Computed values

At the RPBE//rev-vdW-DF2 level, SiCl* → Cl* + Si* on Mo(111) (remark: not checked against measurements) shows a reaction energy (each species adsorbed separately) of -1.08 eV.
According to RPBE//rev-vdW-DF2, CCHCHCHC(a) → CHCHCHC(a) + C(a) on the ruthenium (0001) surface (remark: not checked against measurements) has a reaction energy (each species adsorbed separately) of 0.42 eV.